- CoMnN2 (R3m), (11-20) surface, 7.4 Å film: DFT (PBEsol) (remark: doubtful) work function 5.26 eV
- Al2CuIr (P4/mmm, No. 123), (110) surface plane, 6.3 Å slab: DFT (PBEsol) work function 4.83 eV
- rocksalt yttrium antimonide (Fm-3m, No. 225), (001) surface plane, 6.1 Å slab: DFT (PBEsol) work function 3.99 eV
- VGaGe2 (P3m1, No. 156), (11-20) surface plane, 8.2 Å slab: DFT (PBEsol) work function 4.49 eV
- C16 CuAl2, (100) surface plane, 12.0 Å slab: DFT-LDA work function 4.54 eV
- NiPtSiGe (P21, No. 4), (100) surface plane, 10.8 Å slab: rev-vdW-DF2 work function 4.97 eV
- CaFe2PAs (I4mm), (100) surface, 7.8 Å film: DFT (PBE) (remark: doubtful) work function 4.16 eV
- SnHfSe2Te2 (Pm, No. 6), 2D sheet, 2-layer slab: DFT-LDA (remark: doubtful) work function 5.64 eV
- silicon carbide (SiC) (P63/mmc, No. 194), (10-10) surface plane, 4.9 Å slab: DFT (PBEsol) work function 5.78 eV; vs experimental value: SiC (alpha, P63mc): work function = 4.6 eV (300 K)
- MoNb (I41/amd, No. 141), (110) surface plane, 4.5 Å slab: optB88-vdW work function 4.55 eV
- Mo2W, (010)-oriented film, ~9 Å thick ({110} of the parent cubic lattice): vdW-DF work function 4.38 eV
- nickel disilicide (NiSi2) (Fm-3m, No. 225), (110) surface plane, 3.8 Å slab: DFT-LDA work function 4.67 eV; vs experimental value: NiSi2 (Fm-3m): work function = 5.03 eV
- NaCl-type yttrium monosulfide, (001) surface plane, 5.5 Å slab: DFT-LDA work function 3.00 eV
- FeSi-type RuSi (P213), (001) surface, 7.0 Å film: DFT (PBE) work function 4.69 eV
- BiSnCuAu (P3m1, No. 156), (11-20) surface plane, 6.7 Å slab: DFT (PBEsol) work function 4.53 eV
- C14 Al2Hf (P63/mmc, No. 194), (10-10) surface plane, 13.5 Å slab: DFT (PBEsol) work function 3.97 eV